First-principles data

Task: estimate the DFT (PBEsol) result for a C substitutional on N (CN) (next to 1 Al and 3 B) in AlBN2 (space group P3m1, no. 156) (biaxial ε_∥ = -1% on (0001), 5.56% C) (remark: doubtful).
Answer: total magnetic moment per cell 0.099 μB and highest spin magnetic moment among all atomic sites 0.026 μB

Task: estimate the DFT (PBEsol) result for a neutral As-site vacancy (VAs) in GaAs (32-atom host supercell) (remark: doubtful).
Answer: total magnetic moment per cell 0.316 μB and highest spin magnetic moment among all atomic sites 0.022 μB

Q: What does DFT (PBEsol) give for a neutral Ga-site vacancy (VGa) in Ga3InCdMgO8 (space group R3m, no. 160) (28-atom host supercell)?
A: The total magnetic moment per cell is 3.001 μB and the highest spin magnetic moment among all atomic sites is 0.548 μB.

Task: estimate the hybrid DFT (HSE06) result for Pb substituting for Sb in trigonal Cs3Sb2Br9 (space group P-3m1) (1 in 4) (remark: doubtful).
Answer: total magnetic moment per cell 0.500 μB and highest spin magnetic moment among all atomic sites 0.060 μB